Calculated properties

Within DFT (r2SCAN), CaLaAgS3 (space group Cmcm) is found to have a mean Bader basin volume (Ag) of 19.5 Å³, a mean Bader basin volume (Ca) of 14.7 Å³, a mean Bader basin volume (La) of 20.6 Å³ and a mean Bader basin volume (S) of 29.6 Å³.
tetragonal ScHfIrAu (space group No. 99) was studied in DFT (r2SCAN), where its wavelength (dip in reflectance) equals 450 nm and its reflectance (dip in reflectance) equals 28 %.
tetragonal Gd₅Au₂Sb (space group No. 140) was studied in DFT (r2SCAN), where its magnetic moment equals 5.04 μB per atom.
monoclinic Ba₂Sr₃Si₄ (space group No. 14) was studied in DFT (r2SCAN), where its magnetisation equals 0.070 T and its spin polarisation at Fermi level equals -24 %.